| crystal | space group | method | volume [Å^3/atom] |
|---|---|---|---|
| As1 Ge1 Rh2 | Pmn2$_1$, #31 | DFT-r2SCAN | 15 |
| CaZn2WN4 | Pbca | DFT-r2SCAN | 14 |
| Gd1 Li1 Mg1 N2 | P2/m, #10 | DFT-r2SCAN | 12 |
| Ag3 Cl4 | R$\bar{3}$m, #166 | r²SCAN+rVV10 | 22 |